Calculated properties

According to PET-OMat-S (machine-learned potential), CuLa3 (space group Cmcm, orthorhombic) has a wavenumber of the lowest-lying optical phonon at the Brillouin zone centre (negative if imaginary) of 33.00 cm⁻¹. According to PBEsol, M'-type lutetium tantalate (ε_biax = +2% in the (100) plane) has a calculated minimum vertical band gap of 4.307 eV.